H interstitial near the SiO2/4H-SiC(1-100) interface, depth of 1.8 Å in amorphous SiO2 from interface 2, 1 O neighbor(s) in charge state +1, 1 C neighbor(s) in charge state -1 | HISS (remark: one site in one model; shallow levels aren't counted; the H stays a proton, with its electrons on the stack's own atoms; its depth differs with its charge) | q(E_F = E_VBM), 4H-SiC: 1 e | thermodynamically stable charge state with the Fermi level at the 4H-SiC CBM: -1 e
reaction Ir(C2H4)2(acac)* → Ir(C2H4)2* + acac* on Ir(111) precovered with 15.5 Zn per nm², 1.61 nm² cell, acac: acetylacetonate | r²SCAN+rVV10//rev-vdW-DF2 (remark: the same calculation in rev-vdW-DF2 missed its lab check on clean surfaces' barriers; the barrier may be far too high, as the path may not begin at the reactant's lowest pose; the saddle is mainly another motion than the bond's breaking) | activation barrier relative to the adsorbed reactant: 0.37 eV | transition-state level on the energy profile, with the gas-phase reactant as zero: -0.67 eV